Simulation summary

regular Si-Si bond with added H and OH near the interface of SiO2 on Si(001) (model 2), 1.9 angstroms inside the silicon from interface 1 by r2SCAN meta-GGA (remark: one site in one model; this method missed its lab check) -> Si-H bond length (charge state 0) 1.466 Å, harmonic Si-H stretch wavenumber (charge state 0) 2346 cm-1, anharmonic Si-H stretch wavenumber (charge state 0) 2295 cm-1, harmonic Si-D stretch wavenumber (charge state 0) 1688 cm-1, anharmonic Si-D stretch wavenumber (charge state 0) 1661 cm-1
isolated neutral F–Ti diatomic system, pair potential normalized to the Coulomb repulsion of the bare nuclei, lowest electronic state obtained by scalar-relativistic r²SCAN (remark: not checked against measurements) -> screening function (0.125 Å apart) 0.433, screening function (0.15 Å apart) 0.380, screening function (0.2 Å apart) 0.292, screening function (0.25 Å apart) 0.227, screening function (0.3 Å apart) 0.181, screening function (0.35 Å apart) 0.148
breakdown of Ti(CH₃)Cl₃ already adsorbed on N/Ti-terminated TiN(100) into TiCl₃* and CH₃* by RPBE//rev-vdW-DF2 (remark: this method puts whole depositions too far uphill) -> reaction energy (each species adsorbed separately) 0.71 eV
gaseous Mg(EtCp)2, name: bis(ethylcyclopentadienyl)magnesium by ωB97M-V without VV10//ωB97X-D3(BJ) -> dipole moment 0.74 D
wurtzite AlN with silicon substituted on 6.25% of cation sites and a compensating cation-vacancy concentration of 2.08% of cation sites, (0001) film, equibiaxial strain -2%, one SQS realization, cell contents Al₄₄Si₃N₄₈ by DFT-LDA (remark: the same calculation in r2SCAN+rVV10 missed its lab check) -> optical permittivity perpendicular to c 4.43, optical permittivity along c 4.69
ordered Hf₀.₅Zr₀.₅O₂ (space group Pc, No. 7), Ag at the Hf position (AgHf), polar o-phase, (001) planes stacked Hf/Zr/Hf/Zr, q = -3 by r2SCAN meta-GGA (remark: such values missed their lab check) -> initial-state O 1s binding-energy shift from the perfect crystal (one atom 2.6 Å from the defect's centre) -0.80 eV, initial-state O 1s binding-energy shift from the perfect crystal (one atom 3.2 Å from the defect's centre) -0.39 eV, initial-state O 1s binding-energy shift from the perfect crystal (one atom 3.6 Å from the defect's centre) -0.47 eV
SiCH₃* → CH₃* + Si* on the (110) face of Mo₃Si terminated by Si by rev-vdW-DF2 -> C-Si distance in the transition state (breaking bond) 2.21 Å, magnitude of the transition state's imaginary frequency (rigid slab) 265 cm-1, net Bader charge on the adsorbate in the transition state -0.28 e, zero-point correction to the forward barrier -0.05 eV
amorphous 3:1:1 indium-gallium-zinc oxide, In atom (bonded to 4 O and 1 H; to 5 O without the defect; 1.94 Å from the defect) at an O vacancy holding one H (charge +1; as H on metal; the missing O was bonded to 2 In and 2 Zn; nearest metals Zn at 2.0 Å, In at 2.1 Å, In at 2.4 Å, Zn at 2.6 Å and Zn at 3.1 Å) by r2SCAN meta-GGA (remark: such values missed their lab check, which had only other elements; a learned potential made the glass) -> quadrupole coupling C_Q of ¹¹⁵In -277 MHz, field-gradient asymmetry η 0.49